- β-Si3N4 (P63/m), C on Si's site next to Mg on Si's site, charge -1, spin 1/2, about C1 symmetry, nucleus: Mg with 4 N at 1.94 to 2.02 Å, part of the defect, 3.24 Å from the atom with the most spin: PBEsol on HSE06 geometries ²⁵Mg nuclear quadrupole coupling constant 6.05 MHz, local spin population from Voronoi analysis -0.001 electrons
- MgO, Ti(Mg)-N(O) pair, charge +2, spin 1/2, about C2v symmetry, nucleus: Mg with 5 O at 2.06 to 2.10 Å and 1 N at 2.25 Å, 2.25 Å from the atom with the most spin: PBEsol on HSE06 geometries ²⁵Mg nuclear quadrupole coupling constant 0.42 MHz, local spin population from Voronoi analysis -0.003 electrons